Calculated properties

gaseous Ti(NH3), name: amminetitanium | ωB97M-V//ωB97X-D3(BJ) | Ti 4s component of the MO emptied upon vertical ionization: 86 % | Ti 3d component of the MO emptied upon vertical ionization: 6 % | root-mean-square (RMS) radius of the orbital from which the electron is removed in vertical ionization: 2.3 angstrom
gaseous Ti(OtBu), name: (tert-butoxo)titanium | ωB97M-V//ωB97X-D3(BJ) (remark: a ground state's spin is unsure) | Ti 4s component of the MO emptied upon vertical ionization: 83 % | Ti 3d component of the MO emptied upon vertical ionization: 11 % | ionized-orbital character not attributable to occupied free-atom shells (vertical ionization): 5 % | root-mean-square (RMS) radius of the orbital from which the electron is removed in vertical ionization: 2.0 angstrom